We ran r2SCAN+D3(BJ)-ATM on the (100) surface plane of tetragonal barium gallium germanide (BaGa2Ge2) (I4/mmm, no. 139) (thickness t = 17.8 Å) and found that its work function is 3.71 eV.

We ran hybrid DFT (HSE06) on the (100) surface plane of tetragonal calcium magnesium antimonide (CaMgSb) (I4/mmm, no. 139) (thickness t = 6.6 Å) (remark: doubtful) and found that its work function is 3.59 eV.

We ran HISS on a slab model of the (001) surface of barium iridium arsenide (BaIrAs2) (thickness ≈ 11 Å, indices referred to the ordered cell, Ru substituted for the outermost Ir) and found that its work function is 3.44 eV.

We ran hybrid DFT (HSE06) on a slab model of the (010) surface of hafnium sulfide (Hf2S3) (approx. thickness 11 Å, Se instead of the outermost S) and found that its work function is 3.99 eV.

When the (100) surface plane of monoclinic Co-Pd-Ni compound CoPdNi (C2/m, no. 12) (thickness t = 10.6 Å) is calculated with r2SCAN+rVV10, the work function is 4.66 eV.

We ran MVS on the (0001) surface plane of C40 TaGe2 (thickness t = 11.2 Å) and found that its work function is 4.52 eV.

We ran hybrid DFT (HSE06) on the (001) surface plane of tetragonal Ag-Cu compound Ag3Cu (P4/nmm, no. 129) (thickness t = 15.3 Å) and found that its work function is 4.12 eV.

We ran DFT (r2SCAN) on the (110) surface plane of tetragonal Ta-Ni compound Ta8Ni (I4/mmm, no. 139) (thickness t = 6.7 Å) and found that its work function is 4.87 eV.

When the (0001) surface of V4Mo3 (R-3m) (6.2 Å film) is calculated with rMS-RPBEl, the work function is 3.64 eV.

We ran MGGAC on the (110) surface of HfTiPdCu (P4mm) (9.1 Å film) and found that its work function is 4.39 eV.

We ran TASK on the (010) surface of Mg2Y3Au3In (Amm2) (6.5 Å film) and found that its work function is 2.89 eV.

When the (010) surface plane of orthorhombic niobium telluride (Nb5Te) (Cmmm, no. 65) (thickness t = 6.9 Å) is calculated with DFT-PBEsol, the work function is 4.91 eV.

We ran DFT-PBEsol on the (010) surface plane of monoclinic Y-Pt-In compound YPt2In (P2_1/m, no. 11) (thickness t = 6.5 Å) and found that its work function is 4.08 eV.

We ran r2SCAN+SOC on the (010) surface plane of triclinic Ta-Nb compound Ta10Nb3 (P-1, no. 2) (thickness t = 10.8 Å) and found that its work function is 3.90 eV.

We ran hybrid DFT (HSE06) on the (100) surface of Sc4Ga2O (I4/mmm) (10.4 Å film) (remark: doubtful: this k-mesh is coarse for a metal) and found that its work function is 3.19 eV.

We ran BEEF-vdW on the (110) surface plane of monoclinic Pt3S2Se2Te2 (C2/m, no. 12) (thickness t = 11.0 Å) and found that its work function is 5.46 eV.

We ran hybrid DFT (HSE06) on the (100) surface plane of orthorhombic yttrium nickel germanide (YNiGe3) (Cmmm, no. 65) (thickness t = 4.0 Å) and found that its work function is 4.46 eV.

When the (10-10) surface plane of hexagonal scandium cobalt germanide (ScCoGe) (P-62m, no. 189) (thickness t = 22.0 Å) is calculated with DFT-PBEsol, the work function is 3.66 eV.

We ran DFT-PBEsol on a slab model of the (0001) surface of Al (approx. thickness 14 Å, In instead of the outermost Al) and found that its work function is 3.88 eV.

When the (110) surface of Ga2AlN3 (C2221) (4.2 Å film) is calculated with DFT (r2SCAN) (remark: doubtful), the work function is 5.68 eV.

When the (111) surface plane of cubic V-Rh compound VRh3 (Pm-3m, no. 221) (thickness t = 8.7 Å) is calculated with hybrid DFT (HSE06), the work function is 5.03 eV.

We ran DFT-PBEsol on a (010) film of CaAgGe2 (about 8 Å thick (on the ordered crystal's own axes), with Cd for the outermost Ag) (remark: doubtful: the k-mesh, or the interpolation on it, may be too coarse) and found that its work function is 3.98 eV.

When the (100) surface plane of tetragonal tantalum germanide (Ta3Ge2) (P4/mbm, no. 127) (thickness t = 6.8 Å) is calculated with DFT (r2SCAN), the work function is 4.49 eV.

We ran DFT-PBEsol on the (010) surface plane of monoclinic Ti-Nb-Al compound TiNbAl6 (C2/m, no. 12) (thickness t = 5.7 Å) and found that its work function is 4.42 eV.